{"formula": "α-cristobalite SiO2(101) with 4.9 single silanols per nm²", "case": "band of the Si-O stretch of OH bonded to Si (mixed with the motion of the slab's own bonds; one mode per cell) at the reacting site before the step O-SiH3* + H2O → O-SiH2(OH)* + H2 (earlier: SiH3(NiPr2) binds at O-H and loses NiPr2 as HNiPr2), 1.6 nm² cell", "xc": "r2SCAN+rVV10", "remark": "such values missed their lab check in r2SCAN+rVV10", "harmonic vibrational frequency [cm⁻¹]": 948, "ω_harm (D in place of H) [cm⁻¹]": 926}
{"formula": "pristine ruthenium (0001) substrate", "case": "C atom (in C2H5; bonded to 2 H and C, and to 3 Ru of the surface; one of 2 alike) of the adsorbed product of the step ZnEt* → Zn* + Et* (earlier: ZnEt2 dissociates at its bond to Et), adsorption density 0.99 nm⁻²", "xc": "RPBE ΔSCF on r2SCAN+rVV10 geometries", "remark": "its lab check passed, but had no case like this; the product may have lower forms", "C 1s core-level binding energy relative to E_F (calibrated against one experimental peak) [eV]": 284.48}
{"formula": "HCl adsorbed on fluorinated bixbyite In2O3(111), with 3.4 bridging F per nm²", "case": "coverage 0.56 per nm², intact", "xc": "RPBE-D3//r2SCAN+rVV10", "remark": "not checked against measurements; at best metastable, as a reacted form is lower in r2SCAN+rVV10", "adsorption energy, defined as E(adsorbate/surface) − E(surface) − E(free adsorbate) [eV]": -0.10}
{"formula": "BO* on Si-terminated NbSi2(10-12)", "xc": "optB88-vdW//rev-vdW-DF2", "remark": "the same calculation in rev-vdW-DF2 missed its lab check", "formation energy taking BH3(g), H2O(g) and H2(g) as reference states [eV]": -1.87}